Simulation summary

Ta at the coincidence interface of Cu(111) with Ta-terminated trigonal Ta2N(0001), A = 0.72 nm² per solute, coincidence lattice of 13:9 surface meshes, azimuthal rotation 13.9°, Ta$_2$N strained by -1.2% and -1.2% | RPBE (remark: not checked against measurements; an idealized interface, with no sites tried inside the Ta2N) | ΔE$_{seg}$ for the most stable segregation site, bulk Cu substitutional reference (negative = attractive): -0.76 eV
unfunctionalized TiC(100), ordered monolayer of the thiol C4H10S (R-SH → RS* + ½ H2, R = butyl), coverage 4.29 molecules nm⁻², 2 per surface cell | optB88-vdW on rev-vdW-DF2 geometries (remark: this kind of calculation missed its lab check; such changes were mostly too negative; noisy by about 0.05 eV) | ΔΦ: -1.99 eV
reaction Ru(cyclo[CH2CHCHCHCHCH])(PhEt)* → Ru(PhEt)* + cyclo[CH2CHCHCHCHCH]* on Ru(10-11), PhEt: ethylbenzene | harmonic transition-state theory on rev-vdW-DF2 (remark: this method missed its lab check on barriers; the saddle is mainly another motion than the bond's breaking) | log10(k$_{rev}$/s⁻¹) at 300 °C, per site at unit coverages: 9.5
Ge(110), with one H on each top Ge atom, after replacing 6.6 H per nm² by Br, reaction H(surface) + 1/2 Br2(g) → Br(surface) + 1/2 H2(g), 1.36 nm² cell | rev-vdW-DF2//r2SCAN+rVV10 (remark: r2SCAN+rVV10 missed its lab check on metals) | ΔE$_r$ averaged over coverage from 0 to this value: -1.17 eV
C on O's site with added H near the interface of amorphous Al2O3 on amorphous InGa3Zn2O8, 5.9 Å into the amorphous InGa3Zn2O8 from interface 1 | TASK (remark: one site in one model; a metastable level in HSE06; the glass itself may hold the carrier; the passivant doesn't stay bonded at the defect; includes a wider rearrangement of the stack; the same calculation in HSE06 missed its lab check) | Fermi level above the amorphous InGa$_3$Zn$_2$O$_8$ VBM at which charge states +4 and +3 have equal formation energy: 0.36 eV
sphalerite-structure AlN:(Zn,Ge) with 8.33 at.% Zn and 8.33 at.% Ge relative to all cations, 0 GPa, Al$_{40}$Zn$_4$Ge$_4$N$_{48}$ quasirandom supercell, single configuration | PBEsol (remark: the same calculation in HSE06 missed its lab check) | computed E$_g$ (counting any defect levels): 2.14 eV
amorphous Si2N2O with 1.7 NH2, 3.4 OH and 3.4 NH per nm², etch step (*NH)2(*O)Si(OH) + HF(g) → (*NH)2(*O)SiF + H2O(g) (HF replacing OH), at the Si that starts bonded to O at 1.62, O at 1.66, N at 1.70 and N at 1.73 Å, whose 1.62 Å bond breaks, 1.18 nm² cell | r2SCAN+rVV10 (remark: one patch of a glass that a learned potential made; one site of one small amorphous model; the surface is metastable, as it has a lower form) | change in zero-point energy from the adsorbed reactant to the transition state: 0.00 eV | ΔE$_{ZPE}$ of adsorption into the pre-reaction state: 0.05 eV
metathesis reaction SiH$_3$N(CH$_3$)$_2$ + TiCl$_4$ → SiH$_2$ClN(CH$_3$)$_2$ + TiHCl$_3$ in the gas phase | ωB97M-V//ωB97X-D3(BJ) (remark: not checked against measurements) | reaction enthalpy ΔH$_r$ (298 K): 45.9 kJ mol⁻¹ | Gibbs free energy of reaction at 100 °C and 1 bar: 42.1 kJ mol⁻¹ | Gibbs free energy of reaction at 200 °C and 1 bar: 41.4 kJ mol⁻¹ | Gibbs free energy of reaction at 300 °C and 1 bar: 40.7 kJ mol⁻¹ | Gibbs free energy of reaction at 400 °C and 1 bar: 40.0 kJ mol⁻¹